Relaxed structures from a DFT study of Al(CH3)2Cl adsorbed on Al/Cu-terminated η2-CuAl(001) (axes b < c < a)

They can include metastable forms and reference structures, such as a clean host or a free molecule. Learned potentials proposed many of the starting structures, and made any amorphous part.

A slab (Al61C2ClCu55H6), relaxed in rev-vdW-DF2 with the first 80 atoms held:
125
Lattice="11.861 0 0 -5.7262 10.3872 0 0 0 30" pbc="T T F"
Al 3.222 1.439 6
Cu 5.719 1.651 6.026
Al -0.295 3.516 6
Cu 2.202 3.728 6.026
Al 8.048 5.594 6
Cu -1.315 5.806 6.026
Al 4.531 7.671 6
Cu 7.028 7.883 6.026
Al 1.013 9.749 6
Cu 3.511 9.961 6.026
Al 8.217 1.863 6.053
Al 4.699 3.94 6.053
Al 1.182 6.018 6.053
Al -2.335 8.095 6.053
Al 6.008 10.173 6.053
Cu 1.074 1.818 7.314
Cu 9.417 3.895 7.314
Cu 5.9 5.973 7.314
Cu 2.382 8.05 7.314
Cu -1.135 10.128 7.314
Cu 10.333 1.429 7.399
Cu 6.815 3.507 7.399
Cu 3.298 5.584 7.399
Cu -0.219 7.662 7.399
Cu -3.737 9.739 7.399
Al 5.745 1.694 8.638
Al 2.228 3.772 8.638
Al -1.29 5.849 8.638
Al 7.054 7.926 8.638
Al 3.536 10.004 8.638
Al 2.954 0.985 8.86
Al -0.563 3.063 8.86
Al 7.78 5.14 8.86
Al 4.263 7.217 8.86
Al 0.745 9.295 8.86
Al 0.163 0.276 9.083
Al 8.507 2.353 9.083
Al 4.989 4.431 9.083
Al 1.472 6.508 9.083
Al -2.046 8.586 9.083
Cu 7.436 0.541 10.321
Cu 3.919 2.618 10.321
Cu 0.401 4.696 10.321
Cu -3.116 6.773 10.321
Cu 5.227 8.851 10.321
Cu 4.834 0.152 10.406
Cu 1.317 2.229 10.406
Cu -2.201 4.307 10.406
Cu 6.143 6.384 10.406
Cu 2.625 8.462 10.406
Al 9.552 0.107 11.668
Cu 0.189 0.319 11.694
Al 2.686 0.531 11.72
Al 6.035 2.185 11.668
Cu 8.532 2.397 11.694
Al -0.832 2.608 11.72
Al 2.517 4.262 11.668
Cu 5.015 4.474 11.694
Al 7.512 4.686 11.72
Al -1 6.34 11.668
Cu 1.497 6.551 11.694
Al 3.995 6.763 11.72
Al -4.518 8.417 11.668
Cu -2.02 8.629 11.694
Al 0.477 8.841 11.72
Cu 7.404 0.486 12.982
Cu 3.886 2.564 12.982
Cu 0.369 4.641 12.982
Cu -3.148 6.718 12.982
Cu 5.195 8.796 12.982
Cu 4.802 0.097 13.067
Cu 1.284 2.175 13.067
Cu -2.233 4.252 13.067
Cu 6.111 6.33 13.067
Cu 2.593 8.407 13.067
Al 0.214 0.362 14.305
Al 8.557 2.44 14.305
Al 5.04 4.517 14.305
Al 1.523 6.595 14.305
Al -1.995 8.672 14.305
Al 5.786 1.762 14.535
Al 2.267 3.847 14.537
Al -1.243 5.898 14.55
Al 3.585 10.076 14.533
Al 7.066 7.978 14.569
Al -0.515 3.101 14.746
Al 7.806 5.174 14.735
Al 4.262 7.28 14.744
Al 2.991 1.039 14.762
Al 0.776 9.351 14.755
Cu 6.738 3.374 16.045
Cu 10.247 1.307 16.075
Cu 3.232 5.449 16.077
Cu -2.865 7.208 16.109
Cu -0.301 7.528 16.067
Cu -3.811 9.598 16.075
Cu 7.71 0.993 16.193
Cu 4.187 3.076 16.198
Cu 0.651 5.169 16.216
Cu 5.524 9.294 16.215
Al 0.599 1.044 17.08
Al 8.941 3.119 17.137
Al 5.456 5.188 17.135
Al 1.923 7.246 17.107
Al -1.608 9.317 17.104
Cu -0.482 3.263 17.245
Cu 7.881 5.303 17.219
Cu 4.398 7.381 17.243
Cu 3.052 1.156 17.268
Al 5.528 1.322 17.317
Al 1.997 3.414 17.318
Cu 0.853 9.461 17.257
Al 3.336 9.62 17.311
Al -1.505 5.552 17.484
Al 6.899 7.606 17.545
H -4.57 9.14 19.206
Al 8.029 6.069 19.458
C 7.29 8.118 19.626
Cl -1.5 6.369 19.723
H 6.387 8.019 20.247
H -3.69 8.168 20.299
H 6.296 5.17 21.124
C 7.394 5.26 21.125
H 7.811 4.249 21.249
H 7.684 5.855 22.006

A slab (Al61C2ClCu55H6), relaxed in rev-vdW-DF2 with the first 80 atoms held:
125
Lattice="11.861 0 0 -5.7262 10.3872 0 0 0 30" pbc="T T F"
Al 3.222 1.439 6
Cu 5.719 1.651 6.026
Al -0.295 3.516 6
Cu 2.202 3.728 6.026
Al 8.048 5.594 6
Cu -1.315 5.806 6.026
Al 4.531 7.671 6
Cu 7.028 7.883 6.026
Al 1.013 9.749 6
Cu 3.511 9.961 6.026
Al 8.217 1.863 6.053
Al 4.699 3.94 6.053
Al 1.182 6.018 6.053
Al -2.335 8.095 6.053
Al 6.008 10.173 6.053
Cu 1.074 1.818 7.314
Cu 9.417 3.895 7.314
Cu 5.9 5.973 7.314
Cu 2.382 8.05 7.314
Cu -1.135 10.128 7.314
Cu 10.333 1.429 7.399
Cu 6.815 3.507 7.399
Cu 3.298 5.584 7.399
Cu -0.219 7.662 7.399
Cu -3.737 9.739 7.399
Al 5.745 1.694 8.638
Al 2.228 3.772 8.638
Al -1.29 5.849 8.638
Al 7.054 7.926 8.638
Al 3.536 10.004 8.638
Al 2.954 0.985 8.86
Al -0.563 3.063 8.86
Al 7.78 5.14 8.86
Al 4.263 7.217 8.86
Al 0.745 9.295 8.86
Al 0.163 0.276 9.083
Al 8.507 2.353 9.083
Al 4.989 4.431 9.083
Al 1.472 6.508 9.083
Al -2.046 8.586 9.083
Cu 7.436 0.541 10.321
Cu 3.919 2.618 10.321
Cu 0.401 4.696 10.321
Cu -3.116 6.773 10.321
Cu 5.227 8.851 10.321
Cu 4.834 0.152 10.406
Cu 1.317 2.229 10.406
Cu -2.201 4.307 10.406
Cu 6.143 6.384 10.406
Cu 2.625 8.462 10.406
Al 9.552 0.107 11.668
Cu 0.189 0.319 11.694
Al 2.686 0.531 11.72
Al 6.035 2.185 11.668
Cu 8.532 2.397 11.694
Al -0.832 2.608 11.72
Al 2.517 4.262 11.668
Cu 5.015 4.474 11.694
Al 7.512 4.686 11.72
Al -1 6.34 11.668
Cu 1.497 6.551 11.694
Al 3.995 6.763 11.72
Al -4.518 8.417 11.668
Cu -2.02 8.629 11.694
Al 0.477 8.841 11.72
Cu 7.404 0.486 12.982
Cu 3.886 2.564 12.982
Cu 0.369 4.641 12.982
Cu -3.148 6.718 12.982
Cu 5.195 8.796 12.982
Cu 4.802 0.097 13.067
Cu 1.284 2.175 13.067
Cu -2.233 4.252 13.067
Cu 6.111 6.33 13.067
Cu 2.593 8.407 13.067
Al 0.214 0.362 14.305
Al 8.557 2.44 14.305
Al 5.04 4.517 14.305
Al 1.523 6.595 14.305
Al -1.995 8.672 14.305
Al 5.788 1.756 14.529
Al 2.285 3.846 14.504
Al 7.09 7.995 14.524
Al 3.574 10.07 14.543
Al -1.27 5.91 14.552
Al 7.772 5.187 14.72
Al 4.286 7.264 14.737
Al 2.985 1.036 14.751
Al -0.505 3.103 14.787
Al 0.774 9.338 14.762
Cu 10.259 1.301 16.084
Cu 6.741 3.351 16.07
Cu 0.625 5.127 16.092
Cu 3.191 5.455 16.058
Cu -0.273 7.488 16.107
Cu -3.823 9.601 16.064
Cu 7.712 0.972 16.202
Cu 4.182 3.052 16.18
Cu -2.853 7.203 16.16
Cu 5.483 9.29 16.178
Al 0.582 0.987 17.141
Al 8.964 3.107 17.14
Al 5.399 5.137 17.105
Al -1.609 9.305 17.081
Cu 7.857 5.291 17.201
Cu 4.353 7.356 17.223
Cu 3.047 1.135 17.254
Al 5.523 1.29 17.299
Cu -0.445 3.252 17.341
Al 1.996 3.372 17.265
Al 6.829 7.529 17.29
Cu 0.845 9.413 17.266
Al 3.281 9.547 17.291
Al 1.851 7.089 17.404
Al -1.543 5.538 17.495
H -1.68 7.093 19.274
Al 0.002 4.495 19.41
C -1.505 6.06 19.618
Cl 1.731 6.089 19.582
H -2.461 5.647 19.973
H -0.861 6.218 20.503
C 0.009 3.564 21.138
H 0.835 2.838 21.182
H -0.929 3.003 21.273
H 0.119 4.259 21.985

A slab (Al61C2ClCu55H6), relaxed in rev-vdW-DF2 with the first 80 atoms held:
125
Lattice="11.861 0 0 -5.7262 10.3872 0 0 0 30" pbc="T T F"
Al 3.222 1.439 6
Cu 5.719 1.651 6.026
Al -0.295 3.516 6
Cu 2.202 3.728 6.026
Al 8.048 5.594 6
Cu -1.315 5.806 6.026
Al 4.531 7.671 6
Cu 7.028 7.883 6.026
Al 1.013 9.749 6
Cu 3.511 9.961 6.026
Al 8.217 1.863 6.053
Al 4.699 3.94 6.053
Al 1.182 6.018 6.053
Al -2.335 8.095 6.053
Al 6.008 10.173 6.053
Cu 1.074 1.818 7.314
Cu 9.417 3.895 7.314
Cu 5.9 5.973 7.314
Cu 2.382 8.05 7.314
Cu -1.135 10.128 7.314
Cu 10.333 1.429 7.399
Cu 6.815 3.507 7.399
Cu 3.298 5.584 7.399
Cu -0.219 7.662 7.399
Cu -3.737 9.739 7.399
Al 5.745 1.694 8.638
Al 2.228 3.772 8.638
Al -1.29 5.849 8.638
Al 7.054 7.926 8.638
Al 3.536 10.004 8.638
Al 2.954 0.985 8.86
Al -0.563 3.063 8.86
Al 7.78 5.14 8.86
Al 4.263 7.217 8.86
Al 0.745 9.295 8.86
Al 0.163 0.276 9.083
Al 8.507 2.353 9.083
Al 4.989 4.431 9.083
Al 1.472 6.508 9.083
Al -2.046 8.586 9.083
Cu 7.436 0.541 10.321
Cu 3.919 2.618 10.321
Cu 0.401 4.696 10.321
Cu -3.116 6.773 10.321
Cu 5.227 8.851 10.321
Cu 4.834 0.152 10.406
Cu 1.317 2.229 10.406
Cu -2.201 4.307 10.406
Cu 6.143 6.384 10.406
Cu 2.625 8.462 10.406
Al 9.552 0.107 11.668
Cu 0.189 0.319 11.694
Al 2.686 0.531 11.72
Al 6.035 2.185 11.668
Cu 8.532 2.397 11.694
Al -0.832 2.608 11.72
Al 2.517 4.262 11.668
Cu 5.015 4.474 11.694
Al 7.512 4.686 11.72
Al -1 6.34 11.668
Cu 1.497 6.551 11.694
Al 3.995 6.763 11.72
Al -4.518 8.417 11.668
Cu -2.02 8.629 11.694
Al 0.477 8.841 11.72
Cu 7.404 0.486 12.982
Cu 3.886 2.564 12.982
Cu 0.369 4.641 12.982
Cu -3.148 6.718 12.982
Cu 5.195 8.796 12.982
Cu 4.802 0.097 13.067
Cu 1.284 2.175 13.067
Cu -2.233 4.252 13.067
Cu 6.111 6.33 13.067
Cu 2.593 8.407 13.067
Al 0.214 0.362 14.305
Al 8.557 2.44 14.305
Al 5.04 4.517 14.305
Al 1.523 6.595 14.305
Al -1.995 8.672 14.305
Al 5.808 1.768 14.503
Al -1.244 5.914 14.529
Al 7.093 7.997 14.536
Al 3.585 10.077 14.535
Al 2.244 3.828 14.551
Al 2.999 1.015 14.746
Al -0.566 3.105 14.715
Al 7.809 5.193 14.759
Al 4.295 7.272 14.769
Al 0.777 9.351 14.756
Cu 10.293 1.266 16.093
Cu 4.159 3.059 16.125
Cu 6.737 3.361 16.075
Cu 3.218 5.433 16.088
Cu -0.307 7.529 16.067
Cu -3.849 9.621 16.068
Cu 7.697 0.98 16.18
Cu 0.687 5.131 16.189
Cu -2.854 7.211 16.178
Cu 5.501 9.299 16.205
Al 8.962 3.062 17.096
Al 5.42 5.14 17.129
Al 1.894 7.231 17.116
Al -1.646 9.316 17.125
Cu 3.052 1.148 17.227
Cu -0.433 3.196 17.181
Al 5.5 1.32 17.293
Cu 7.887 5.286 17.262
Al -1.494 5.442 17.297
Cu 4.361 7.37 17.271
Al 6.837 7.539 17.316
Cu 0.819 9.459 17.257
Al 3.297 9.61 17.301
Al 0.571 0.924 17.476
Al 2.02 3.4 17.463
H 11.155 0.448 19.234
Al 2.335 1.242 19.499
C 0.307 0.569 19.664
Cl 2.226 3.585 19.828
H -5.194 9.982 20.129
H 0.136 1.319 20.46
H -2.425 9.793 21.019
C 3.214 0.502 21.087
H 4.231 0.91 21.192
H 2.657 0.741 22.008

A slab (Al61C2ClCu55H6), relaxed in rev-vdW-DF2 with the first 80 atoms held:
125
Lattice="11.861 0 0 -5.7262 10.3872 0 0 0 30" pbc="T T F"
Al 3.222 1.439 6
Cu 5.719 1.651 6.026
Al -0.295 3.516 6
Cu 2.202 3.728 6.026
Al 8.048 5.594 6
Cu -1.315 5.806 6.026
Al 4.531 7.671 6
Cu 7.028 7.883 6.026
Al 1.013 9.749 6
Cu 3.511 9.961 6.026
Al 8.217 1.863 6.053
Al 4.699 3.94 6.053
Al 1.182 6.018 6.053
Al -2.335 8.095 6.053
Al 6.008 10.173 6.053
Cu 1.074 1.818 7.314
Cu 9.417 3.895 7.314
Cu 5.9 5.973 7.314
Cu 2.382 8.05 7.314
Cu -1.135 10.128 7.314
Cu 10.333 1.429 7.399
Cu 6.815 3.507 7.399
Cu 3.298 5.584 7.399
Cu -0.219 7.662 7.399
Cu -3.737 9.739 7.399
Al 5.745 1.694 8.638
Al 2.228 3.772 8.638
Al -1.29 5.849 8.638
Al 7.054 7.926 8.638
Al 3.536 10.004 8.638
Al 2.954 0.985 8.86
Al -0.563 3.063 8.86
Al 7.78 5.14 8.86
Al 4.263 7.217 8.86
Al 0.745 9.295 8.86
Al 0.163 0.276 9.083
Al 8.507 2.353 9.083
Al 4.989 4.431 9.083
Al 1.472 6.508 9.083
Al -2.046 8.586 9.083
Cu 7.436 0.541 10.321
Cu 3.919 2.618 10.321
Cu 0.401 4.696 10.321
Cu -3.116 6.773 10.321
Cu 5.227 8.851 10.321
Cu 4.834 0.152 10.406
Cu 1.317 2.229 10.406
Cu -2.201 4.307 10.406
Cu 6.143 6.384 10.406
Cu 2.625 8.462 10.406
Al 9.552 0.107 11.668
Cu 0.189 0.319 11.694
Al 2.686 0.531 11.72
Al 6.035 2.185 11.668
Cu 8.532 2.397 11.694
Al -0.832 2.608 11.72
Al 2.517 4.262 11.668
Cu 5.015 4.474 11.694
Al 7.512 4.686 11.72
Al -1 6.34 11.668
Cu 1.497 6.551 11.694
Al 3.995 6.763 11.72
Al -4.518 8.417 11.668
Cu -2.02 8.629 11.694
Al 0.477 8.841 11.72
Cu 7.404 0.486 12.982
Cu 3.886 2.564 12.982
Cu 0.369 4.641 12.982
Cu -3.148 6.718 12.982
Cu 5.195 8.796 12.982
Cu 4.802 0.097 13.067
Cu 1.284 2.175 13.067
Cu -2.233 4.252 13.067
Cu 6.111 6.33 13.067
Cu 2.593 8.407 13.067
Al 0.214 0.362 14.305
Al 8.557 2.44 14.305
Al 5.04 4.517 14.305
Al 1.523 6.595 14.305
Al -1.995 8.672 14.305
Al 2.248 3.836 14.55
Al -1.243 5.92 14.537
Al 7.093 7.995 14.535
Al 3.576 10.082 14.533
Al 5.784 1.73 14.568
Al 2.972 1.024 14.734
Al -0.554 3.124 14.746
Al 0.801 9.325 14.744
Al 7.809 5.198 14.762
Al 4.297 7.271 14.755
Cu -3.816 9.607 16.045
Cu 10.268 1.295 16.075
Cu 4.178 3.048 16.109
Cu 6.728 3.374 16.074
Cu 3.22 5.448 16.067
Cu -0.306 7.538 16.077
Cu 7.68 1.014 16.215
Cu 0.695 5.142 16.216
Cu -2.846 7.229 16.198
Cu 5.491 9.309 16.193
Al 0.623 1.026 17.137
Al 8.968 3.106 17.08
Al 5.418 5.167 17.103
Al 1.9 7.259 17.107
Al -1.609 9.36 17.136
Cu 3.048 1.152 17.217
Cu -0.428 3.23 17.245
Cu 0.823 9.492 17.243
Cu 7.882 5.308 17.268
Al -1.492 5.474 17.318
Cu 4.356 7.391 17.257
Al 6.832 7.556 17.317
Al 3.297 9.642 17.311
Al 5.539 1.404 17.545
Al 2.071 3.439 17.483
H 6.689 2.492 19.211
Al 3.645 1.645 19.457
C 5.795 1.992 19.626
Cl 2.783 3.833 19.724
H 6.146 1.154 20.246
H 5.407 2.783 20.3
C 3.236 0.691 21.119
H -2.034 10.075 21.12
H 2.149 0.561 21.231
H 3.603 1.232 22.005

A slab (Al61C2ClCu55H6), relaxed in rev-vdW-DF2 with the first 80 atoms held:
125
Lattice="11.861 0 0 -5.7262 10.3872 0 0 0 30" pbc="T T F"
Al 3.222 1.439 6
Cu 5.719 1.651 6.026
Al -0.295 3.516 6
Cu 2.202 3.728 6.026
Al 8.048 5.594 6
Cu -1.315 5.806 6.026
Al 4.531 7.671 6
Cu 7.028 7.883 6.026
Al 1.013 9.749 6
Cu 3.511 9.961 6.026
Al 8.217 1.863 6.053
Al 4.699 3.94 6.053
Al 1.182 6.018 6.053
Al -2.335 8.095 6.053
Al 6.008 10.173 6.053
Cu 1.074 1.818 7.314
Cu 9.417 3.895 7.314
Cu 5.9 5.973 7.314
Cu 2.382 8.05 7.314
Cu -1.135 10.128 7.314
Cu 10.333 1.429 7.399
Cu 6.815 3.507 7.399
Cu 3.298 5.584 7.399
Cu -0.219 7.662 7.399
Cu -3.737 9.739 7.399
Al 5.745 1.694 8.638
Al 2.228 3.772 8.638
Al -1.29 5.849 8.638
Al 7.054 7.926 8.638
Al 3.536 10.004 8.638
Al 2.954 0.985 8.86
Al -0.563 3.063 8.86
Al 7.78 5.14 8.86
Al 4.263 7.217 8.86
Al 0.745 9.295 8.86
Al 0.163 0.276 9.083
Al 8.507 2.353 9.083
Al 4.989 4.431 9.083
Al 1.472 6.508 9.083
Al -2.046 8.586 9.083
Cu 7.436 0.541 10.321
Cu 3.919 2.618 10.321
Cu 0.401 4.696 10.321
Cu -3.116 6.773 10.321
Cu 5.227 8.851 10.321
Cu 4.834 0.152 10.406
Cu 1.317 2.229 10.406
Cu -2.201 4.307 10.406
Cu 6.143 6.384 10.406
Cu 2.625 8.462 10.406
Al 9.552 0.107 11.668
Cu 0.189 0.319 11.694
Al 2.686 0.531 11.72
Al 6.035 2.185 11.668
Cu 8.532 2.397 11.694
Al -0.832 2.608 11.72
Al 2.517 4.262 11.668
Cu 5.015 4.474 11.694
Al 7.512 4.686 11.72
Al -1 6.34 11.668
Cu 1.497 6.551 11.694
Al 3.995 6.763 11.72
Al -4.518 8.417 11.668
Cu -2.02 8.629 11.694
Al 0.477 8.841 11.72
Cu 7.404 0.486 12.982
Cu 3.886 2.564 12.982
Cu 0.369 4.641 12.982
Cu -3.148 6.718 12.982
Cu 5.195 8.796 12.982
Cu 4.802 0.097 13.067
Cu 1.284 2.175 13.067
Cu -2.233 4.252 13.067
Cu 6.111 6.33 13.067
Cu 2.593 8.407 13.067
Al 0.214 0.362 14.305
Al 8.557 2.44 14.305
Al 5.04 4.517 14.305
Al 1.523 6.595 14.305
Al -1.995 8.672 14.305
Al 5.824 1.776 14.508
Al 2.26 3.835 14.523
Al -1.247 5.917 14.524
Al 7.09 7.99 14.523
Al 3.544 10.087 14.567
Al 2.981 1.034 14.746
Al -0.539 3.105 14.742
Al 7.809 5.181 14.735
Al 4.301 7.244 14.721
Al 0.755 9.38 14.771
Cu 10.221 1.317 16.097
Cu 4.161 3.05 16.147
Cu 6.775 3.351 16.077
Cu 3.221 5.434 16.054
Cu -0.294 7.521 16.068
Cu 5.473 9.279 16.145
Cu -3.827 9.601 16.055
Cu 0.666 5.138 16.174
Cu -2.86 7.211 16.161
Cu 7.745 1.002 16.425
Al 0.555 0.98 17.124
Al 5.424 5.11 17.113
Al 1.917 7.219 17.136
Al -1.647 9.27 17.145
Al 5.426 1.26 17.183
Cu -0.467 3.221 17.233
Cu 7.871 5.302 17.221
Cu 4.381 7.319 17.209
Cu 3.002 1.126 17.258
Al 1.995 3.376 17.299
Al -1.541 5.425 17.255
Al 6.822 7.543 17.299
Cu 0.844 9.421 17.271
Al 3.396 9.55 17.437
Al 8.895 3.027 17.459
Al 7.62 1.097 19.061
H 9.537 3.384 19.578
C 8.57 2.865 19.69
Cl 3.634 10.075 19.725
H 7.804 3.62 19.922
H 5.371 1.615 20.291
C 6.206 0.908 20.429
H 0.054 10.28 20.413
H 8.749 2.266 20.604
H 6.635 1.089 21.43
